compound & system & theory & remark & log10 of the ratio of the uptake rate on W(110) to that on SiO$_2$ at 150 °C & log10 of the ratio of the uptake rate on W(110) to that on SiO$_2$ at 250 °C & log10 of the ratio of the uptake rate on W(110) to that on SiO$_2$ at 350 °C \\
\hline
W(110) (clean) vs. a-SiO$_2$ (4.1 OH nm⁻²) & initial uptake of trichloro(cyclopentadienyl)hafnium with no inhibitor, precursor pressure of 10 Pa & transition-state theory on rev-vdW-DF2//r²SCAN+rVV10 (no better than guessing on published processes) & this method missed its lab check on sticking probabilities; first steps on ideal surfaces, not a film's selectivity; one patch of a glass that a learned potential made; the slab has a lower form; this approach missed its lab check on selectivity; uptake on SiO2 may be too low; uptake on W(110) may be too high & 2.3 & 3.1 & 3.6 \\